MACE-MPA-0 (machine-learned potential) run on Rb3CrH6 (Fm-3m, #225) finished: lowest optical phonon at the zone centre (negative if imaginary) = -162.6 cm⁻¹
MACE-MPA-0 (machine-learned potential) run on Mn2Fe3Sn3 (Pmmm) finished: lowest optical phonon at the zone centre (negative if imaginary) = 45.55 cm⁻¹
SevenNet-l3i5 (machine-learned potential) run on Li6Cu2In (Immm) finished: lowest optical phonon at the zone centre (negative if imaginary) = 81.13 cm⁻¹
PET-OMat-S (machine-learned potential) run on Ga2AlAs3 (I-4m2, #119), +2.4% biaxial strain parallel to (001), zero out-of-plane strain finished: lowest optical phonon at the zone centre (negative if imaginary) = 75.87 cm⁻¹
PET-OMat-S (machine-learned potential) run on Pb4Zn3Te7 (R3m, #160) finished: lowest optical phonon at the zone centre (negative if imaginary) = -32.93 cm⁻¹
vdW-DF2 run on RbNCO (R3m), on the lattice of KNCO finished: lowest optical phonon at the zone centre (negative if imaginary) = 156.7 cm⁻¹
PET-OMat-S (machine-learned potential) run on Fe3Co4Pd (Pm, #6) finished: lowest optical phonon at the zone centre (negative if imaginary) = 80.31 cm⁻¹
SevenNet-0 (machine-learned potential) run on InB2NAsP (Pm, #6) finished: lowest optical phonon at the zone centre (negative if imaginary) = 67.65 cm⁻¹
MACE-MPA-0 (machine-learned potential) run on Nb3Co2NiSi3 (P3m1, #156) finished: lowest optical phonon at the zone centre (negative if imaginary) = 77.89 cm⁻¹
PBEsol run on CdV2O4 (Cmcm) (remark: not the ground state) finished: lowest optical phonon at the zone centre (negative if imaginary) = 85.78 cm⁻¹
CHGNet 0.3.0 (machine-learned potential) run on Ca3MnBi2O9 (P-3m1, #164) finished: lowest optical phonon at the zone centre (negative if imaginary) = -406.7 cm⁻¹
PBEsol run on Ca3MgC4N8 (R-3m, #166) finished: lowest optical phonon at the zone centre (negative if imaginary) = 103.5 cm⁻¹
PET-OMat-S (machine-learned potential) run on TiCo2Si6 (P-3m1, #164) finished: lowest optical phonon at the zone centre (negative if imaginary) = 120.2 cm⁻¹
PET-OMat-S (machine-learned potential) run on Mo2Co3Pt2Ni (I-4m2, #119) finished: lowest optical phonon at the zone centre (negative if imaginary) = 93.35 cm⁻¹
LDA run on Al3P2As (P3m1, #156) finished: lowest optical phonon at the zone centre (negative if imaginary) = 76.02 cm⁻¹
PET-OMAD-S (machine-learned potential) run on Zr2WNb2C5 (R-3m, #166) finished: lowest optical phonon at the zone centre (negative if imaginary) = 51.84 cm⁻¹
PBEsol run on InAlSe2 (R-3m, #166) finished: lowest optical phonon at the zone centre (negative if imaginary) = 37.65 cm⁻¹
PET-OMat-S (machine-learned potential) run on LuAu2 (P6/mmm), +3.6% uniaxial strain along [0001] finished: lowest optical phonon at the zone centre (negative if imaginary) = 38.20 cm⁻¹
PET-MAD-S 1.6 (machine-learned potential) run on Sn4Si2TeSe (P-6m2, #187) finished: lowest optical phonon at the zone centre (negative if imaginary) = -37.05 cm⁻¹
PET-OMat-S (machine-learned potential) run on BiSbTe (P4/nmm, #129) finished: lowest optical phonon at the zone centre (negative if imaginary) = -40.90 cm⁻¹
PET-OMat-S (machine-learned potential) run on Li3Ba2SrAsSb2 (Amm2) finished: lowest optical phonon at the zone centre (negative if imaginary) = 16.91 cm⁻¹
MACE-MPA-0 (machine-learned potential) run on MoIr3Mn2 (C2/m, #12) (remark: not the ground state) finished: lowest optical phonon at the zone centre (negative if imaginary) = 77.98 cm⁻¹
PET-OMat-S (machine-learned potential) run on Cs2NaFeI6 (P-3m1, #164) finished: lowest optical phonon at the zone centre (negative if imaginary) = 19.45 cm⁻¹
PBEsol run on NaBaAgHfS4 (I-4, #82) finished: lowest optical phonon at the zone centre (negative if imaginary) = 28.43 cm⁻¹, mean electronic relative permittivity = 5.732, long-wavelength refractive index (mean over directions) = 2.394